First-principles data

Calculations on LuMoN3 (Cmcm) (on the lattice of BiMoN3) with GGA-PBEsol (remark: without LO-TO splitting) yield a highest-frequency Γ mode without LO–TO splitting of 867 cm^-1.
With HSE, we obtain for ScCoFeGe2 (I-4m2) (-2.25% biaxial strain in the (001) plane, other dimensions held) (remark: without LO-TO splitting) a highest-frequency Γ mode without LO–TO splitting of 388 cm^-1.
Calculations on MgZr2Rh (P4mm) (at 4.5 GPa) with r²SCAN (remark: without LO-TO splitting) yield a highest-frequency Γ mode without LO–TO splitting of 305 cm^-1.
Calculations on Ga3In2Bi5 (I-4m2) (+2.4% biaxial strain in the (100) plane, other dimensions held) with PET-OMat-S (machine-learned potential) (remark: without LO-TO splitting) yield a highest-frequency Γ mode without LO–TO splitting of 161 cm^-1.